Task: estimate the one-shot HSE06 on r²SCAN+rVV10 orbitals and geometries result for a free-standing (111) film of 6 cation layers cut from monoclinic (P21/c) ZrO2 (bare, doped with 1 Si for Zr per 49 Å² cell, dopants in the second cation layer) (remark: not checked against measurements).
Answer: energy of solution of silicon from α-cristobalite, releasing monoclinic ZrO2 1.592 eV per Si